Compound, System, Method, Remark, Standard Gibbs energy change at 25 °C [kJ/mol]
"the aqueous conversion of [Mg(NO3)(OH)(H2O)4] (octahedral, singlet, ligand bound by 1 O) to [Mg(NO3)(OH)(H2O)3] (octahedral, singlet, ligand bound by 2 O)", "balanced by liquid water; ligand, in any protonation state: nitrate", ωB97M-V/SMD//B3LYP-D4 with no outer waters, not checked against measurements, -3.7